GaAl2Sb3 [P3m1], -1.2% uniaxial strain along [0001] / HSE06@PBE / calculated min. direct gap 0.851 eV
InB3N4 [Pmm2], at 1.5 GPa / DFT-LDA (remark: doubtful: so small a gap may close between the k-points) / calculated VBM–CBM gap 0.08 eV
HfSnO4 [Cmmm], +2% biaxial strain in the (001) plane / DFT (PBEsol) / calculated min. direct gap 2.122 eV
NbLiSe3 [C2/m, #12] / DFT (PBEsol) / V/N 21.1 Å3/atom
SnAuNi2 [Cmcm, #63], uniaxial strain ∥ [100]: +2.4% / PET-MAD-S 1.6 (machine-learned potential) / V/N 14.5 Å3/atom
Sn8CuAu [C222, #21], (001) plane strained biaxially by +1% / SevenNet-l3i5 (machine-learned potential) / V/N 25.7 Å3/atom
VNb3C3Si [P3m1, #156], uniaxial strain ∥ [1-100]: -2% / r2SCAN meta-GGA / average DOS within approximately ±0.4 eV of the Fermi level 0.478 states/eV per atom / E_strain 4.338 meV/atom / uniaxial stress σ (positive in tension) -5.854 GPa
K2Sn2O3 [I213] / DFT (PBEsol) (remark: doubtful) / CBM effective mass 0.69 m_0